DFT results

r2SCAN predicts that Cs5GdO4 (space group Pmmn) has a calculated density of 5.05 g/cm^3, an E<sub>hull</sub> (compound itself excluded from the hull) of 24 meV per atom and an energy of cohesion of 3.65 eV/atom.

PBE gives KZrS<sub>2</sub>(0001) (space group #166) a WF of 2.16 eV.

r2SCAN+rVV10 gives Zr<sub>2</sub>MoTc (space group #225) a volume per atom of 17.9 A^3/atom.

r2SCAN gives Na<sub>3</sub>TaI<sub>2</sub>F<sub>6</sub> (space group #147) a ΔH<sub>f</sub> of -2.79 eV/atom.